Calculated properties

gaseous Ti(NMe2)3(OSiH3)⁻, doublet, anion of: tris(dimethylamido)(siloxo)titanium
functional: ωB97X-D3(BJ)
largest nitrogen–titanium–oxygen bond angle: 113 °